{"compound": "CoNi3", "space_group": "I4/mmm", "method": "r2SCAN-L", "density of states within about 0.2 eV of the Fermi energy [states/eV per atom]": 1.204, "average electron speed at the Fermi level [10⁵ m/s]": 2.677, "spin polarization near the Fermi level [%]": -75.52, "largest local spin magnetic moment μ_spin [Bohr magnetons]": 1.740, "experiment": "CoNi3 (Fm-3m): ordered moment 1.9 μB (for Co, neutron diffraction)"}
{"compound": "Ti2Ni4InGa", "space_group": "P4/mmm", "method": "HSEsol", "remark": "doubtful: it relaxed to a cell whose proportions differ from the given one's by over 8%", "density of states within about 0.2 eV of the Fermi energy [states/eV per atom]": 0.570}
{"compound": "Hf2Nb2CN", "space_group": "P3m1, No. 156", "system": "constrained to the Ti2Nb2CN lattice", "method": "DFT-r2SCAN", "density of states within about 0.2 eV of the Fermi energy [states/eV per atom]": 0.512}
{"compound": "L21 MnPd2In", "method": "DFT-HSE06", "density of states within about 0.2 eV of the Fermi energy [states/eV per atom]": 0.323, "spin polarization near the Fermi level [%]": -13.14, "largest local spin magnetic moment μ_spin [Bohr magnetons]": 4.471, "experiment": "ordered moment 4.3 μB (cubic, for Mn, 4.2 K)"}
{"compound": "Ir4In3Pb3", "space_group": "P2/m, No. 10", "method": "LDA (VWN)", "density of states within about 0.2 eV of the Fermi energy [states/eV per atom]": 0.425}
{"compound": "CuNiSn", "space_group": "P-62m", "method": "DFT-PBEsol", "density of states within about 0.2 eV of the Fermi energy [states/eV per atom]": 0.451}
{"compound": "PtPdSi", "space_group": "F-43m, No. 216", "method": "DFT-PBEsol", "density of states within about 0.2 eV of the Fermi energy [states/eV per atom]": 0.464, "average electron speed at the Fermi level [10⁵ m/s]": 6.296, "energy relative to the Pnma phase [meV atom⁻¹]": 48.56}
{"compound": "Cd3Zn2Se3Te2", "space_group": "R3m", "method": "DFT-r2SCAN", "density of states within about 0.2 eV of the Fermi energy [states/eV per atom]": 0.218}
{"compound": "Zr2AuIn3", "space_group": "R-3m, No. 166", "method": "WC", "density of states within about 0.2 eV of the Fermi energy [states/eV per atom]": 0.587}
{"compound": "V5S4", "space_group": "I4/m", "system": "+0.5% uniaxial strain along [001]", "method": "DFT-PBEsol", "density of states within about 0.2 eV of the Fermi energy [states/eV per atom]": 0.629, "E_strained − E_unstrained [meV atom⁻¹]": 0.234, "axial stress under uniaxial loading (tensile positive) [GPa]": 1.204}
{"compound": "MgAuSb", "space_group": "F-43m", "system": "-2% biaxial strain in the (001) plane", "method": "DFT-PBEsol", "density of states within about 0.2 eV of the Fermi energy [states/eV per atom]": 0.172, "average electron speed at the Fermi level [10⁵ m/s]": 6.944, "E_strained − E_unstrained [meV atom⁻¹]": 5.229, "⟨σ∥⟩ (tension positive) [GPa]": -1.857}
{"compound": "plutonium monosulphide (PuS)", "space_group": "P63/mmc, No. 194", "system": "starting prototype: wurtzite", "method": "DFT-PBEsol", "density of states within about 0.2 eV of the Fermi energy [states/eV per atom]": 3.113, "average electron speed at the Fermi level [10⁵ m/s]": 0.668, "spin polarization near the Fermi level [%]": 93.18, "largest local spin magnetic moment μ_spin [Bohr magnetons]": 5.428, "energy relative to the Pm-3m phase [meV atom⁻¹]": 69.98}